{"formula": "bare Ru(0001)", "case": "band of the Hf-Cl stretch of Cl bonded to Hf and Ru (2 modes per cell) at the reacting site after the step HfCl4 → HfCl3* + Cl*, 1.0 nm² cell", "xc": "r2SCAN+rVV10", "remark": "such values missed their lab check in r2SCAN+rVV10; the product may have lower forms", "intensity-weighted band centre (harmonic) [cm-1]": 312}
{"formula": "RuF₄(OH)(H₂O)⁻ (aq)", "case": "S = 1 state in an octahedral environment", "xc": "ωB97M-V/SMD//B3LYP-D4 with no outer waters", "Ru–F Wiberg bond index (min)": 0.45, "maximum Ru–F Wiberg bond index": 0.55, "WBI of the Ru–O(hydroxide) bond": 0.77, "Ru–OH2 Wiberg bond index": 0.25}
{"formula": "atomic H adsorbed on α-cristobalite SiO2(101) with 2.4 OSiMe3 and 2.4 OH per nm²", "case": "coverage of 0.61 × 10¹⁴ cm⁻²", "xc": "RPBE-D3//r2SCAN+rVV10", "remark": "not checked against measurements; one of several forms of this termination; at best metastable, as a reacted form is lower in r2SCAN+rVV10", "ΔE_ads (negative means binding) [eV]": -0.05, "adsorption energy using one-half the total energy of free H₂ as the zero [eV]": 2.23}
{"formula": "amorphous Si₃N₄ film surface with NH₂ and NH site densities of 4.3 and 4.3 nm⁻², respectively", "case": "MoO2Cl2 adsorbed on a full inhibitor layer of butanoic acid (bound by nPrCOOH + NH2* → C4H7O2* + NH3; 4.3 per nm²), less one molecule per cell,, 1.16 nm² slab cell, gas phase at 10 Pa", "xc": "transition-state theory on r2SCAN+rVV10", "remark": "not checked against measurements; one patch of a glass that a learned potential made; the slab has a lower form; with estimated vibrations", "log10 of the equilibrium site occupancy (fraction of sites) by the intact molecule at 400 °C, neglecting reactions": -7.2}
{"formula": "a free-standing (001) film of 6 cation layers cut from polar orthorhombic (Pca21) HfO2", "case": "polar axis c, with 3 H2O taken up on each face and 1 × (H⁺ taken off on the positive face and H⁺ added on the negative face) per 26 Å² cell", "xc": "r2SCAN+rVV10", "remark": "not checked against measurements; rough, as the bare film leaves this phase", "H₂O adsorption energy per cell relative to the bare film (negative = favorable) [eV]": -8.067}
{"formula": "bare Cu(111)", "case": "tetrakis(dimethylamido)hafnium adsorbed on a full inhibitor layer of butylamine (bound by BuNH2 → C4H10N* + ½ H2; 6.1 per nm²), 1.48 nm² cell, gas at 10 Pa", "xc": "transition-state theory on r2SCAN+rVV10", "remark": "not checked against measurements; with estimated vibrations", "log10 of the equilibrium site occupancy (fraction of sites) by the intact molecule at 250 °C, neglecting reactions": -11.5}
{"formula": "MoF₄(ads) → MoF₃(ads) + F(ads) on Si-terminated Mo₃Si(110)", "xc": "rev-vdW-DF2", "transition-state Mo–F bond length for the bond being broken [Å]": 3.04, "imaginary frequency of the transition state (magnitude, rigid slab) [cm-1]": 63, "total net Bader charge of the adsorbed species in the TS geometry [e]": -2.07, "ZPE correction to E_a,fwd [eV]": -0.01}
{"formula": "aqueous reaction of [Cu(C₃H₄N₂)(H₂O)₂]⁺ with C₃H₄N₂ to form [Cu(C₃H₄N₂)₂]⁺ and 2 H₂O", "case": "ligand, in any protonation state: imidazole", "xc": "PBE0-D3(BJ)/SMD//B3LYP-D4 with no outer waters", "remark": "the same calculation in ωB97M-V/SMD missed its lab check; the method's mean absolute error on like measurements is 8.8 log units", "log K for binding at 25 °C": 8.4}
{"formula": "substitutional defect Ir_Pt in an unsupported 1T-PtSe₂ sheet one monolayer thick", "xc": "HSE06", "remark": "a hybrid suits the metal reservoir poorly; not checked against measurements", "formation energy when neutral (from fcc Ir and fcc Pt) [eV]": 0.91}
{"formula": "fluorine substituting for oxygen in amorphous InGaZnO₄ generated with a cooling rate of 3 K/ps", "case": "nearest neighbors of the original O atom: Ga (1.88 Å), Zn (2.02 Å), Zn (2.10 Å), In (2.29 Å)", "xc": "HSE06 (relaxed in HSE06)", "remark": "a learned potential made the glass; not checked against measurements; one site in one model", "O vacancy filling energy relative to ½F₂ (q = 0 empty, q = +1 filled, E_F at the CBM, negative if exothermic) [eV]": -4.68, "O vacancy filling energy relative to ½F₂ (q = +2 empty, q = +1 filled, E_F at the CBM, negative if exothermic) [eV]": -4.36}
{"formula": "GaN(0001) slab with its topmost Ga atoms present as 75% Ga–OH and 25% Ga–H₂O", "case": "band of the wag of OH2 bonded to Ga (mixed with the bend of OH bonded to Ga; the lower in wavenumber of 2 such; one mode per cell), 1.0 nm² supercell", "xc": "r2SCAN+rVV10", "remark": "the slab has an unscreened polarization field", "band composition (share of the assigned motion) [%]": 61}
{"formula": "zinc-blende Ge₀.₅Si₀.₅", "case": "Ca_Ge", "xc": "r²SCAN", "nearest-neighbor Ca-Si distance (charge state 0) [Å]": 2.74, "off-center distance of the Ca dopant, charge state 0 [Å]": 1.23, "nearest-neighbor Ca-Si distance (charge state -1) [Å]": 2.76, "off-center distance of the Ca dopant, charge state -1 [Å]": 1.17, "nearest-neighbor Ca-Si distance (charge state -2) [Å]": 2.78, "off-center distance of the Ca dopant, charge state -2 [Å]": 1.14}
{"formula": "dissociation of adsorbed CH₃N(CH₂)CHCHN(CH₂)CH₃ into adsorbed CH₃N(CH₂)CHCHN(CH₂)CH₂ and an adsorbed H atom on Ni-terminated δ-Ni₂Si(100) (axes b < a < c)", "xc": "rev-vdW-DF2", "remark": "not checked against measurements", "reaction energy E_rxn, non-interacting separate adsorbates [eV]": 0.54}
{"formula": "the gas-phase dissociation InBr3(thf) → InBr3 + THF", "case": "thf: tetrahydrofuran", "xc": "ωB97M-V//ωB97X-D3(BJ)", "remark": "not checked against measurements", "BDE(0 K) [eV]": 1.12}
{"formula": "tetragonal (P42/nmc) Hf₀.₅Zr₀.₅O₂ with uncompensated O vacancies on 1.56% of the O sites", "case": "polar-phase (001) in-plane lattice, ε_∥ = 0%, this phase in its lowest-energy epitaxial orientation, single quasirandom Hf₁₆Zr₁₆O₆₃ supercell", "xc": "r²SCAN", "remark": "the same calculation in r2SCAN+rVV10 missed its lab check", "one third of the trace of the static dielectric tensor at fixed strain": 87.8, "clamped out-of-plane static dielectric constant with the c axis lying in the film plane": 124.0, "lowest principal static dielectric constant at constant strain": 17.5, "middle principal static relative permittivity at fixed strain": 103.9, "highest principal component of the static clamped-strain permittivity": 142.0}
{"formula": "amorphous indium gallium zinc oxide with an atomic ratio of In:Ga:Zn = 2:1:2", "case": "O atom (bonded to 3 In at 2.11 to 2.15 Å), quenched structure 1, no defects", "xc": "HSE06 on r2SCAN geometries", "remark": "such values missed their lab check; a learned potential made the glass", "C_Q(¹⁷O) [MHz]": 4.53}
{"formula": "polar α-In₂Se₃-type monolayer Al₂Se₃ covered with a monolayer of WS₂", "case": "√3×√3 polar layer rotated 30° and strained to the 2×2 WS₂ lattice, octahedrally coordinated side toward the overlayer, polarization away from it", "xc": "rev-vdW-DF2 with spin-orbit coupling", "remark": "not checked against measurements", "valence band maximum relative to the vacuum above (at K in the supercell's folded zone) [eV]": -5.733, "projected weight of the highest-energy valence band state on layer 1 from the bottom [%]": 0.00, "projected weight of the highest-energy valence band state on layer 2 from the bottom [%]": 100, "conduction band minimum relative to the vacuum above (at M in the supercell's folded zone) [eV]": -4.978, "CBM weight on layer 1 from the bottom [%]": 98, "CBM weight on layer 2 from the bottom [%]": 2}
{"formula": "corundum (aluminum(III) oxide)", "case": "N_O–N_O, q = -1, S = 1/2, approximately C1 symmetry", "xc": "DD-PBE0 on HSE06 geometries", "total aluminum spin population [electrons]": 0.04, "total nitrogen spin population [electrons]": 0.89, "total oxygen spin population [electrons]": 0.07}
{"formula": "reaction BC* → B* + C* on Ru/Si-terminated CsCl-type RuSi(110)", "xc": "harmonic transition-state theory on optB88-vdW//rev-vdW-DF2", "remark": "the same calculation in rev-vdW-DF2 missed its lab check on barriers", "log10(k_rev/s⁻¹) at 300 °C, per site at unit coverages": 7.7}
{"formula": "molecular O₂ trapped interstitially in an amorphous In/Ga/Zn oxide, In:Ga:Zn = 4:1:1", "case": "at a site next to a void, relaxing in charge state 0 to triplet O₂ with one O–Zn bond of 2.33 Å and the other O not bonded to any metal", "xc": "HISS", "remark": "a learned potential made the glass; not checked against measurements, and a related check on crystals missed; one site in one model", "(2-/0) charge transition level below the CBM [eV]": 0.80, "(-/0) charge transition level below the CBM [eV]": 0.78, "(2-/-) charge transition level below the CBM [eV]": 0.82}
{"formula": "OH⁻ formation from Ti(OH)₄ by gas-phase DEA with loss of neutral Ti(OH)₃", "xc": "PBE0-D3(BJ)//ωB97X-D3(BJ)", "remark": "not checked against measurements", "thermodynamic energy threshold E_thr at 0 K [eV]": 2.81}
{"formula": "Si-O bond breaking by HF₂⁻ in the water-solvated Si(CH₃)(OH)₂-OH cluster model of a low-permittivity organosilicate", "case": "3 added explicit waters, c(etchant) = 1 mol/L, along the associative path", "xc": "r2SCAN-D4/SMD//B3LYP-D4", "remark": "this method missed its lab check", "ΔG_RC relative to isolated reactants (T = 25 °C) [kJ mol⁻¹]": 2.0, "G(TS1) − G(separated reactants) for Si–F bond formation with H transfer at 25 °C [kJ mol⁻¹]": 56.3, "ΔG of the first intermediate (adduct) vs. separated reactants at 25 °C [kJ mol⁻¹]": 38.9, "free energy of the second transition state (2 hydrogen transfers) with respect to the isolated reactants at 25 °C [kJ mol⁻¹]": 41.5, "ΔG of the second intermediate vs. separated reactants (adduct, 25 °C) [kJ mol⁻¹]": 35.6, "Gibbs energy of the third reaction intermediate (adduct) minus the summed Gibbs energies of the individual reactants at 25 °C [kJ mol⁻¹]": 33.0}
{"formula": "gaseous FeCp", "case": "name: (cyclopentadienyl)iron", "xc": "ωB97M-V//ωB97X-D3(BJ)", "remark": "a ground state's spin is unsure", "cation relaxation energy (E_relaxed − E_neutral geometry) [eV]": -0.16, "ΔE for anion relaxation from the neutral equilibrium structure [eV]": -0.06}
{"formula": "ZnO (space group P63mc) doped with 2.6×10²¹ cm⁻³ Se (6.25% of the O sublattice)", "case": "regularly spaced neutral dopants, constrained to the pristine r2SCAN cell, no SO coupling", "xc": "LAK on r2SCAN geometries", "remark": "not checked against measurements; the valence band edge is ill-defined", "calculated mean energy of the second-lowest impurity band in the gap (above the valence band edge) [eV]": 0.33, "calculated bottom of the second-lowest impurity band in the gap (above the valence band edge) [eV]": -0.060, "calculated top of the second-lowest impurity band in the gap (above the valence band edge) [eV]": 0.64, "filling of the second-lowest impurity band in the gap [%]": 100, "share on Se of the second-lowest impurity band in the gap [%]": 30, "share on Se's neighbors of the second-lowest impurity band in the gap [%]": 26}
{"formula": "an isolated pair of neutral Kr and Mo atoms", "case": "lowest electronic state found, the interaction energy over the bare nuclei's repulsion", "xc": "scalar-relativistic r2SCAN", "remark": "not checked against measurements", "screening function χ at an internuclear separation of 0.3 Å": 0.130, "screening function χ at an internuclear separation of 0.35 Å": 0.101, "screening function χ at an internuclear separation of 0.4 Å": 0.0810, "screening function χ at an internuclear separation of 0.45 Å": 0.0664, "screening function χ at an internuclear separation of 0.5 Å": 0.0528, "screening function χ at an internuclear separation of 0.6 Å": 0.0343}
{"formula": "shorted capacitor of monoclinic (P21/c) HfO2 (001) between Ti-ended TiN(111) electrodes", "case": "8 cation planes thick, clamped to the polar phase's lattice, twofold axis a along the polar phase's long axis, rock-salt TiN strained to fit the film, abrupt single-domain model", "xc": "PBEsol with a finer k-mesh on r2SCAN+rVV10 geometries", "remark": "the same calculation in HSE06 missed its lab check", "mean electron SBH of the two contacts [eV]": 0.41, "hole barrier height averaged over both interfaces [eV]": 3.59}
{"formula": "Zn in place of one Pd atom 1.9 Å below the Pd(100) surface", "xc": "rev-vdW-DF2", "vertical offset of Zn above the highest atoms of the clean substrate [Å]": -1.91, "deviation of the zinc atom from the regular lattice position [Å]": 0.03, "d_min(Zn–Pd) [Å]": 2.70, "Bader charge of the zinc atom [e]": 0.57, "largest shift in a host atom's position [Å]": 0.03}
{"formula": "rs-ZnO with 41.7 cation% Mg", "case": "zero pressure, one Zn₂₈Mg₂₀O₄₈ SQS", "xc": "r2SCAN+rVV10", "crystal volume per cation-sublattice site [Å³]": 18.93}
{"formula": "amorphous oxide of In and Zn in the atomic ratio 1:3", "case": "Zn atom (neighbours O at 1.85, 1.90 and 1.91 Å; nearest metal Zn at 3.04 Å; 2.46 Å from the defect) at an O vacancy (charge +2; the missing O was bonded to 2 In and 2 Zn; nearest metals In at 2.2 Å, Zn at 2.5 Å, Zn at 2.5 Å, In at 2.7 Å and In at 3.2 Å)", "xc": "r²SCAN", "remark": "such values missed their lab check; a learned potential made the glass", "⁶⁷Zn quadrupolar coupling constant C_Q [MHz]": 56.7, "electric field gradient asymmetry parameter": 0.19}
{"formula": "gas-phase reaction SnMe2(OMe)2 → SnMe2(OMe) + OMe", "xc": "PBE0-D3(BJ)", "remark": "not checked against measurements", "bond dissociation enthalpy, ΔH_298 [kJ mol⁻¹]": 315.1, "ΔS_rxn at 298 K and 1 bar [J/(mol K)]": 173}
{"formula": "Ti5Si3", "sg": "P63/mcm", "case": "interstitial O", "xc": "LAK + defect scattering theory", "remark": "not checked against measurements; only the initial slope, as a whole at.% may add far less; may not be converged with the cell's size", "Tr(Δρ_0)/(3c) (c → 0) [μΩ cm per at.%]": 12.9}
{"formula": "interstitial F in non-crystalline In-Zn oxide of metal ratio In:Zn = 1:2", "case": "electron chemical potential at the CBM, ½F₂ as the reservoir", "xc": "r²SCAN", "remark": "a learned potential made the glass; not checked against measurements", "σ of the defect formation energy E^f over all sampled sites for q = -1 [eV]": 0.25}